Simulation summary

formula	space group	theory	result
NaCaFe2Si4O12	P1	r²SCAN+U	net magnetic moment 0.00 μB per atom
C1 Ga2 Ti6	Fm-3m, #225	r2SCAN	density 5.34 g/cm³; energy above competing phases 65 meV/atom; cohesive energy 5.11 eV/atom; states at Fermi level 0.92 per eV per atom